Calculated properties

Task: estimate the r2SCAN meta-GGA result for Pt substituting for Ru in IrRuSrSi<sub>2</sub> (I-4m2, tetragonal) (1 in every 5 substituted).
Answer: substitution energy E<sub>sub</sub> -0.53 eV

Q: What does TPSS give for Al substituting for Sn in SnMg<sub>7</sub> (I4/mmm, tetragonal) (1 in every 9 substituted) (remark: doubtful: it includes the strain energy of another functional's geometry)?
A: The substitution energy E<sub>sub</sub> is 0.69 eV.

Task: estimate the mBEEF result for Cd substituting for Ru in RuSn2 (I4/mcm) (1 in 8) (remark: doubtful: it includes the strain energy of another functional's geometry).
Answer: substitution energy E<sub>sub</sub> 0.55 eV

Q: What does DFT (PBEsol) give for Bi substituting for Pd in NiPdGe (P4/nmm, tetragonal) (1 in every 8 substituted)?
A: The substitution energy E<sub>sub</sub> is 3.58 eV.

Task: estimate the HSE06 hybrid DFT result for Hg substituting for Zn (next to 4 S) in ordered ZnS<sub>0.4</sub>Te<sub>0.6</sub> (I-4m2, tetragonal) (1 in every 15 substituted) (remark: doubtful: it includes the strain energy of another functional's geometry).
Answer: substitution energy E<sub>sub</sub> 1.22 eV

Q: What does r2SCAN meta-GGA give for Se substituting for Te in copper tantalum telluride (P-43m, cubic) (1 in every 16 substituted)?
A: The substitution energy E<sub>sub</sub> is -0.52 eV.

Q: What does DFT (PBEsol) give for P substituting for Se (next to 3 Cu and 3 Hf) in Cu2HfSe3 (P-1) (1 in 12)?
A: The substitution energy E<sub>sub</sub> is 0.78 eV.

Q: What does DFT (PBEsol) give for Al substituting for Ga (site 2 of 4) in ordered GaP<sub>0.125</sub>As<sub>0.875</sub> (R3, rhombohedral) (1 in every 16 substituted) (remark: doubtful: it includes the strain energy of another functional's geometry)?
A: The substitution energy E<sub>sub</sub> is -0.23 eV.

Task: estimate the SevenNet-l3i5 (machine-learned potential) result for Mo substituting for Ta (site 2 of 2) in Ru<sub>6</sub>NbTa<sub>2</sub>Ti<sub>3</sub> (P4mm, tetragonal) (1 in every 4 substituted).
Answer: substitution energy E<sub>sub</sub> 0.66 eV

Q: What does r²SCAN+rVV10 give for Mn substituting for Cu in Ti2Pt2NiCuAl2 (P-4m2) (1 in 4) (remark: doubtful: it includes the strain energy of another functional's geometry)?
A: The substitution energy E<sub>sub</sub> is 0.03 eV.

Q: What does r2SCAN meta-GGA give for Mg substituting for Cu in dicalcium cuprate (Immm, orthorhombic) (1 in every 5 substituted)?
A: The substitution energy E<sub>sub</sub> is -2.68 eV.

Q: What does DFT-LDA give for Na substituting for Al in wurtzite AlN (P63mc) (1 in 24) (remark: doubtful: it includes the strain energy of another functional's geometry)?
A: The substitution energy E<sub>sub</sub> is 7.48 eV.

Task: estimate the r²SCAN+SOC result for Sn substituting for Ru in AlRuTi<sub>4</sub>N<sub>2</sub> (P-6m2, hexagonal) (1 in every 4 substituted) (remark: doubtful: it includes the strain energy of another functional's geometry).
Answer: substitution energy E<sub>sub</sub> -0.09 eV

Q: What does r²SCAN+rVV10 give for Ru substituting for Fe (next to 4 Fe and 8 Ni) in Ni<sub>5</sub>Fe<sub>3</sub> (Cmmm, orthorhombic) (1 in every 12 substituted) (remark: doubtful: it includes the strain energy of another functional's geometry)?
A: The substitution energy E<sub>sub</sub> is 0.49 eV.

Q: What does PET-OMat-S (machine-learned potential) give for Ir substituting for Rh (site 2 of 3) in Rh<sub>3</sub>RuCa<sub>2</sub>Si<sub>4</sub> (P-4m2, tetragonal) (1 in every 12 substituted)?
A: The substitution energy E<sub>sub</sub> is 0.04 eV.

Q: What does BEEF-vdW give for C substituting for B (site 1 of 2) in CrTa<sub>2</sub>B<sub>6</sub> (P6/mmm, hexagonal) (1 in every 24 substituted) (remark: doubtful: it includes the strain energy of another functional's geometry)?
A: The substitution energy E<sub>sub</sub> is 2.85 eV.

Task: estimate the r²SCAN+D4 result for Se substituting for As (site 7 of 7) in AlGa<sub>5</sub>InAs<sub>7</sub> (Cm, monoclinic) (1 in every 21 substituted) (remark: doubtful).
Answer: substitution energy E<sub>sub</sub> 0.69 eV

Task: estimate the DFT (PBEsol) result for Ag substituting for Cd in ordered CsMg<sub>0.5</sub>Cd<sub>0.5</sub>P (P-4m2, tetragonal) (1 in every 8 substituted).
Answer: substitution energy E<sub>sub</sub> 0.95 eV

Task: estimate the HSE06 hybrid DFT result for Hg substituting for Li in LiNbO3-type ULiO<sub>3</sub> (1 in every 8 substituted) (remark: doubtful: it includes the strain energy of another functional's geometry).
Answer: substitution energy E<sub>sub</sub> 5.89 eV

Q: What does r2SCAN meta-GGA give for Li substituting for Ga (site 4 of 4) in Ga7Al3 (P-1) (1 in 28) (remark: doubtful: it includes the strain energy of another functional's geometry)?
A: The substitution energy E<sub>sub</sub> is -1.22 eV.

Task: estimate the DFT-LDA result for Au substituting for Ni in nickel cobaltite (I4<sub>1</sub>/amd, tetragonal) (1 in every 4 substituted) (remark: doubtful: it includes the strain energy of another functional's geometry).
Answer: substitution energy E<sub>sub</sub> 2.72 eV

Q: What does r2SCAN meta-GGA give for Na substituting for Ti in C11b PdTi<sub>2</sub> (1 in every 18 substituted) (remark: doubtful)?
A: The substitution energy E<sub>sub</sub> is 2.75 eV.

Task: estimate the r2SCAN meta-GGA result for a substitutional Mo atom (16-fold site) in niobium (P6<sub>3</sub>/mmc, hexagonal) (1 in every 36 substituted).
Answer: substitution energy E<sub>sub</sub> 0.85 eV

Q: What does DFT (PBEsol) give for S substituting for N in tungsten dinitride (Fd-3m, cubic) (1 in every 16 substituted)?
A: The substitution energy E<sub>sub</sub> is 0.45 eV.